DFT results

rev-vdW-DF2 run on the reaction Ru(acac)* → Ru(CH3C(O)CHC(CH2)O)* + H* on Ru(10-15), acac: acetylacetonate finished: C-H distance in the transition state (breaking bond) = 1.43 Å, magnitude of the transition state's imaginary frequency (rigid slab) = 843 cm-1, net Bader charge on the adsorbate in the transition state = -0.79 e, zero-point correction to the forward barrier = -0.15 eV
rev-vdW-DF2 run on reaction cod* + O* → cyclo[CCH2CH2CHCHCH2CH2CH]* + OH* on Ir(111), cod: 1,5-cyclooctadiene finished: C-H distance in the transition state (breaking bond) = 1.33 Å, H-O distance in the transition state (forming bond) = 1.28 Å, magnitude of the transition state's imaginary frequency (rigid slab) = 1379 cm-1, net Bader charge on the adsorbate in the transition state = -0.66 e, zero-point correction to the forward barrier = -0.16 eV
rev-vdW-DF2 run on reaction MoCp2* + O* → Mo(cyclo[CCHCHCHCH])(Cp)* + OH* on Mo(110) finished: C-H distance in the transition state (breaking bond) = 1.46 Å, H-O distance in the transition state (forming bond) = 1.22 Å, magnitude of the transition state's imaginary frequency (rigid slab) = 1309 cm-1, net Bader charge on the adsorbate in the transition state = -2.00 e, zero-point correction to the forward barrier = -0.12 eV
rev-vdW-DF2 run on decomposition of chemisorbed or physisorbed CH₂NH to surface-bound CHNH and H on Al/Ir-terminated IrAl(110) finished: C-H distance in the transition state (breaking bond) = 1.35 Å, magnitude of the transition state's imaginary frequency (rigid slab) = 367 cm-1, net Bader charge on the adsorbate in the transition state = -0.63 e, zero-point correction to the forward barrier = -0.13 eV
rev-vdW-DF2 run on CH₃CH₂C(ads) → CH₃CHC(ads) + H(ads) on the Rh(111) surface finished: C-H distance in the transition state (breaking bond) = 1.60 Å, magnitude of the transition state's imaginary frequency (rigid slab) = 836 cm-1, net Bader charge on the adsorbate in the transition state = -0.21 e, zero-point correction to the forward barrier = -0.15 eV